CdHgTe2 (Cm, #8) by r2SCAN+rVV10 -> occupation n_5d per Hg atom 10, normalized first moment of the occupied Hg 5d projected density of states about the VBM -6.85 eV, occupation n_4d per Cd atom 10, normalized first moment of the occupied Cd 4d projected density of states about the VBM -8.55 eV, occupation n_5s per Te atom 1.9, normalized first moment of the occupied Te 5s projected density of states about the VBM -11.12 eV
K2UO2(C2O4)(SO4)·3H2O (P-1, #2) by r2SCAN+U -> occupation n_1s per H atom 0.4, normalized first moment of the occupied H 1s projected density of states about the VBM -6.55 eV, occupation n_2p per C atom 1.8, normalized first moment of the occupied C 2p projected density of states about the VBM -6.94 eV, occupation n_3p per S atom 1.2, normalized first moment of the occupied S 3p projected density of states about the VBM -5.72 eV
C8H24Cl4N2Pb (Cmc21, #36) by r2SCAN+rVV10 -> occupation n_2p per N atom 3.9, normalized first moment of the occupied N 2p projected density of states about the VBM -7.93 eV, occupation n_1s per H atom 0.7, normalized first moment of the occupied H 1s projected density of states about the VBM -5.41 eV, occupation n_6s per Pb atom 2.0, normalized first moment of the occupied Pb 6s projected density of states about the VBM -6.21 eV
Ac2SiO7C (P-1, #2) by DFT (r2SCAN) -> occupation n_6d per Ac atom 1.0, normalized first moment of the occupied Ac 6d projected density of states about the VBM -3.06 eV, occupation n_5f per Ac atom 0.4, normalized first moment of the occupied Ac 5f projected density of states about the VBM -2.46 eV, occupation n_3p per Si atom 0.9, normalized first moment of the occupied Si 3p projected density of states about the VBM -3.69 eV
WYO4Br (P-1, #2) by DFT (r2SCAN) -> occupation n_4d per Y atom 1.1, normalized first moment of the occupied Y 4d projected density of states about the VBM -3.81 eV, occupation n_5d per W atom 3.1, normalized first moment of the occupied W 5d projected density of states about the VBM -5.20 eV, occupation n_2p per O atom 4.8, normalized first moment of the occupied O 2p projected density of states about the VBM -3.69 eV
InAuTi2 (P4/mmm, #123) by DFT (r2SCAN) -> occupation n_5p per In atom 2.7, mean energy of the filled indium 5p states measured from the Fermi level -3.04 eV
C22H18Br4O4 (C2/m, #12) by r2SCAN+rVV10 -> occupation n_2p per C atom 2.7, normalized first moment of the occupied C 2p projected density of states about the VBM -5.48 eV, occupation n_1s per H atom 0.6, normalized first moment of the occupied H 1s projected density of states about the VBM -5.69 eV, occupation n_2p per O atom 4.5, normalized first moment of the occupied O 2p projected density of states about the VBM -4.94 eV
PtRhSb2 (P-3m1, #164) by DFT (r2SCAN) -> occupation n_4d per Rh atom 8.5, mean energy of the filled rhodium 4d states measured from the Fermi level -2.84 eV, occupation n_5d per Pt atom 9.0, mean energy of the filled platinum 5d states measured from the Fermi level -4.01 eV, occupation n_5s per Sb atom 1.7, mean energy of the filled antimony 5s states measured from the Fermi level -10.12 eV